Calculated properties

r2SCAN predicts that a germanium substitutional on indium in ordered In₀.₂₅Al₀.₇₅P in P-43m, no. 215 (alloy with ordered site occupancies) (remark: this charge state isn't settled) has a minimum Ge–P interatomic distance in charge state 0 of 2.45 Å and a displacement of Ge from the lattice site in charge state 0 of 0.00 Å.